Calculations on the reaction H2S(g) → S(surface) + H2(g) on clean Ni(100) surface after uptake of 12.5 S atoms/nm² (0.96 nm² supercell) with rev-vdW-DF2//r2SCAN+rVV10 (remark: r2SCAN+rVV10 missed its lab check; a rebuilt layer, which a real surface needn't reach; its electronic state is in doubt; this coverage is unstable against its neighbours, or a lower structure was missed) yield an average ΔE of reaction over the coverage range from zero to the present coverage of -1.66 eV. With r2SCAN+rVV10, we obtain for a single F adatom on clean Si(100)-p(2×2) with buckled dimers (remark: not checked against measurements) an adatom adsorption energy E_ads (gas-phase atom as zero, negative if bound) of -5.650 eV.